Compound  Symmetry  Theory  Shear modulus [GPa]  Young's modulus [GPa]
La2NF  R-3m  r2SCAN  48  123
LaNi3Si2  Imma  r2SCAN  69  178
Ca2BiMnO6  P21/c  r2SCAN  73  188
Mn5Si3-type Y5Si3  -  r2SCAN  57  136